Simulation summary

1. single-atom Sc on a free-standing graphene monolayer with a C divacancy: rev-vdW-DF2 on r2SCAN+rVV10 geometries (remark: the same calculation in r2SCAN+rVV10 missed its lab check) binding energy (at its deepest site, against the free atom, positive if bound) 5.28 eV, energy relative to the free atom (at the transition state for passing through) -4.20 eV, energy relative to an adatom on the pristine sheet (at its deepest site) -3.73 eV, energy relative to an adatom on the pristine sheet (at the transition state for passing through) -2.66 eV
2. one gold atom on an unsupported 1T-ZrS2 monolayer with two sulfur vacancies, one on each side, at the closest possible distance: rev-vdW-DF2 on r2SCAN+rVV10 geometries (remark: the same calculation in r2SCAN+rVV10 missed its lab check; the empty opening is metastable) binding energy (at its deepest site, against the free atom, positive if bound) 4.14 eV, energy relative to the free atom (at the transition state for passing through) -2.90 eV, energy relative to an adatom on the pristine sheet (at its deepest site) -2.60 eV, energy relative to an adatom on the pristine sheet (at the transition state for passing through) -1.36 eV
3. one Pt adatom on free-standing graphene with a V2(H)4 divacancy, i.e. one H bonded to each of the 4 rim atoms: RPBE on r2SCAN+rVV10 geometries (remark: the same calculation in r2SCAN+rVV10 missed its lab check; a lower state that displaces an atom of the sheet isn't counted) binding energy (at its deepest site, against the free atom, positive if bound) 1.82 eV, energy relative to an adatom on the pristine sheet (at its deepest site) -0.73 eV
4. single Au adatom on freestanding graphene with one C vacancy, lattice expanded 2% in both in-plane directions: HSE06+rVV10 on r2SCAN+rVV10 geometries (remark: the same calculation in r2SCAN+rVV10 missed its lab check) binding energy (at its deepest site, against the free atom, positive if bound) 3.13 eV, energy relative to the free atom (at the transition state for passing through) -1.25 eV, energy relative to an adatom on the pristine sheet (at its deepest site) -2.79 eV, energy relative to an adatom on the pristine sheet (at the transition state for passing through) -0.91 eV